When a surface Hf atom (bonded to 5 O, and to O of the adsorbate; 0.9 Å below the adsorbate-free surface's top heavy atom) beside reacted acetic acid (split into C2H3O (on Hf and O) and OH (on Hf)) on clean monoclinic HfO2(001) surface (coverage = 0.95/nm2) is calculated with HSE06 ΔSCF on r2SCAN+rVV10 geometries (remark: its lab check passed, but had no case like this; the surface is metastable, as it has a lower form; its calibration, in a metal, may not carry over; other products may be lower; less sure for a transition metal in a compound), the BE(Hf 4f7/2) relative to E_vac of the surface prior to adsorption (single-line experimental calibration) is 21.99 eV.